Computed values

With r2SCAN meta-GGA, we obtain for an Ir_In center in c-indium oxide (S6-symmetric In site, charge +1, 1 unpaired electron) a smallest eigenvalue of the on-site force-constant matrix of Ir of 27.9 eV/Å², an intermediate principal on-site spring constant k_mid of iridium of 38.4 eV/Å² and a maximum principal value of the onsite force-constant tensor Φii of the iridium atom of 40.4 eV/Å². With r2SCAN meta-GGA, we obtain for an Ir_Ga center in gallium arsenide (neutral) (remark: rough, as its electronic state depends on the k-points; rough, as its distortion may be an artifact of one k-point) a smallest eigenvalue of the on-site force-constant matrix of Ir of 14.5 eV/Å², an intermediate principal on-site spring constant k_mid of iridium of 16.0 eV/Å² and a maximum principal value of the onsite force-constant tensor Φii of the iridium atom of 17.1 eV/Å².